DFT results

Calculations on an O vacancy near the interface of amorphous Al2O3 on monolayer MoS2 (z = 1.5 Å into amorphous Al2O3, with z = 0 at interface 1) with r2SCAN+rVV10 (remark: one site in one model; one charge is only metastable; the same calculation in HSE06 missed its lab check) yield a transition level above valence band of monolayer MoS2 (+1/0) of 1.94 eV.
Calculations on interstitial O near the interface of amorphous HfO2 on monolayer MoS2 (3.7 Å into the amorphous HfO2 from interface 2, bonded to 1 Hf + 1 O at charge +1, bonded to 3 Hf at charge -2) with HSE06+D3(BJ) (remark: one site in one model; a metastable level; the defect moves or rebonds away from this site; not converged with the cell's size; its depth differs with its charge; this method missed its lab check) yield a transition level above valence band of monolayer MoS2 (0/-1) of 1.98 eV, a transition level below conduction band of monolayer MoS2 (0/-1) of 0.14 eV, a transition level above valence band of amorphous HfO2 (0/-1) of 2.84 eV and a transition level below conduction band of amorphous HfO2 (0/-1) of 2.71 eV.